Simulation summary

r2SCAN+rVV10 gives a C atom (bonded to 3 H and C; 2.7 Å above the adsorbate-free surface's top heavy atom) of intact adsorbed Ru(EtCp)2 on Ir(111)-(2×2) with 0.25 ML of O in fcc sites (surface coverage 0.98 nm⁻²) (remark: partly dissociated, with a bond stretched by over 18%) an internuclear distance of the carbon-hydrogen bond of 1.09 Å and a r(C-C) of 1.53 Å.
r2SCAN+rVV10 gives a C atom (in C5H9O2; bonded to H and 2 C) of reacted acetylacetone (enol) (turned into C5H9O2 (with H from the slab, on Si)) on (2×1)-reconstructed Si(100) surface with each dimer atom capped by one H (surface coverage 0.85 nm⁻²) (remark: other products may be lower) an internuclear distance of the carbon-hydrogen bond of 1.08 Å, a shortest C-C bond distance of 1.34 Å, a largest bond length d(C–C) of 1.50 Å and a z − z(top heavy atom of the adsorbate-free surface) of 2.4 Å.
r2SCAN+rVV10 predicts that a C atom (in C5H14InO; bonded to 3 H and C; one of 2 alike) of reacted InMe2(OiPr) (turned into C5H14InO (with H from the slab, on O)) on α-cristobalite SiO2(101) slab with single (Q3) silanols at a coverage of 4.9 nm⁻² (surface coverage 0.61 nm⁻²) (remark: other products may be lower) has an internuclear distance of the carbon-hydrogen bond of 1.09 Å, a r(C-C) of 1.52 Å and a z − z(top heavy atom of the adsorbate-free surface) of 1.6 Å.
r2SCAN+rVV10 gives a C atom (bonded to 2 H and 2 C) of intact adsorbed Si(nPr)(OMe)3 on hydroxylated monoclinic HfO2(-111) surface (2.3 terminal OH/nm², 2.3 bridging OH/nm²) (surface coverage 0.76 nm⁻²) an internuclear distance of the carbon-hydrogen bond of 1.09 Å, a shortest C-C bond distance of 1.52 Å, a largest bond length d(C–C) of 1.53 Å and a z − z(top heavy atom of the adsorbate-free surface) of 1.5 Å.
r2SCAN+rVV10 gives a C atom (bonded to 3 H and Si; one of 2 alike) of intact adsorbed SiMe2Cl2 on Ru(0001)-(2×2) with 0.25 ML of O in hcp sites (surface coverage 0.99 nm⁻²) (remark: at best metastable, as a reacted form is lower) an internuclear distance of the carbon-hydrogen bond of 1.09 Å, an internuclear distance of the carbon-silicon bond of 1.84 Å and a z − z(top heavy atom of the adsorbate-free surface) of 2.7 Å.
r2SCAN+rVV10 predicts that a C atom (bonded to 3 H and Si; one of 3 alike) of intact adsorbed SiMe3(NMe2) on clean m-ZrO2(-111) (surface coverage 0.75 nm⁻²) has an internuclear distance of the carbon-hydrogen bond of 1.09 Å, an internuclear distance of the carbon-silicon bond of 1.87 Å and a z − z(top heavy atom of the adsorbate-free surface) of 4.4 Å.
r2SCAN+rVV10 predicts that a C atom (bonded to 2 H, C and Al; one of 3 alike) of intact adsorbed AlEt3 on non-crystalline Si3N4 functionalized with NH2 at 4.3 groups/nm² and NH at 4.3 groups/nm² (surface coverage 0.86 nm⁻²) (remark: one small patch, and a learned potential made the glass; the surface is metastable, as it has a lower form) has an internuclear distance of the carbon-hydrogen bond of 1.10 Å, a r(C-C) of 1.53 Å, an internuclear distance of the carbon-aluminum bond of 2.01 Å and a z − z(top heavy atom of the adsorbate-free surface) of 1.4 Å.
r2SCAN+rVV10 predicts that a C atom (bonded to H, 2 C and Ru; one of 3 alike) of intact adsorbed (2,4-dimethylpentadienyl)(ethylcyclopentadienyl)ruthenium on pristine tungsten (110) substrate (surface coverage 0.88 nm⁻²) (remark: partly dissociated, with a bond stretched by over 18%) has an internuclear distance of the carbon-hydrogen bond of 1.08 Å, a shortest C-C bond distance of 1.42 Å, a largest bond length d(C–C) of 1.44 Å, an internuclear distance of the carbon-ruthenium bond of 2.11 Å and a z − z(top heavy atom of the adsorbate-free surface) of 3.7 Å.